DFT results

r2SCAN+U, quasi-harmonic to first order run on monoclinic Ag4NiCo2MnO8 in No. 10 finished: mean linear thermal expansivity α (r2SCAN+U, T = 300 K) = 10.1 ppm/K, mean linear thermal expansion coefficient from 300 to 1000 K calculated with r2SCAN+U = 12.3 ppm/K, r2SCAN+U Grüneisen parameter γ at 300 K = 1.62, r2SCAN+U thermal pressure coefficient at 300 K = 4.51 MPa/K
r2SCAN+U, quasi-harmonic to first order run on rhombohedral MgTi(BO3)2 in No. 148 finished: mean linear thermal expansivity α (r2SCAN+U, T = 300 K) = 7.3 ppm/K, mean linear thermal expansion coefficient from 300 to 1000 K calculated with r2SCAN+U = 9.1 ppm/K, r2SCAN+U Grüneisen parameter γ at 300 K = 1.16, r2SCAN+U thermal pressure coefficient at 300 K = 3.21 MPa/K